Simulation summary

## Sb4TeS5, sheet
HSE06+D3(BJ) results
remark: doubtful
VBM depth below vacuum: 5.31 eV

## alpha-TiNI, sheet, 2-layer slab
LDA results
vacuum work function: 5.56 eV

## WVS4 (C2/m), sheet, 1 ML
r2SCAN+D3(BJ)-ATM results
calculated bandgap: 0.00 eV

## CdI2-type MgCl2
PBE+D3(BJ) results
G_Hill: 12.49 GPa
aggregate Young's modulus Y (VRH): 31.42 GPa
elastic stiffness c11: 72.12 GPa
elastic stiffness c12: 18.49 GPa
elastic stiffness c13: 6.74 GPa
elastic stiffness c33: 21.93 GPa

## cubic SrTiO3 (Pm-3m), La substituting for Sr, 25% La
PBE results
length of lattice vector a: 3.946 Å
average distance from the impurity site to the 12 nearest atoms: 2.755 Å
volumetric strain based on volume per atom: 0.335 %

## ScIn2N3 (Cmc2_1), (100) facet, film 5.3 angstroms in thickness
PBE results
VBM depth below vacuum: 5.09 eV

## Hf3TiS4Se4 (P3m1), neutral S-on-Se antisite (site 1 of 4), 48-atom cell, from the pure elements
PBE results
remark: doubtful: it includes the strain energy of another functional's geometry
formation energy: -0.50 eV

## Sn2SiGe5 (Cm)
PBE results
mean separation ⟨d⟩ between silicon and its 4 closest neighbors: 2.492 Å
mean separation ⟨d⟩ between germanium and its 4 closest neighbors: 2.575 Å